DFT results

r2SCAN predicts that the bcc W(110) / 12.3 Si atoms per nm² / bcc W(110) junction (listed from the bottom up, close-packed rows parallel) (remark: an idealized interface) has an electrons lost per unit area by the Si (Bader analysis, negative if gained) of -4.0 e/nm².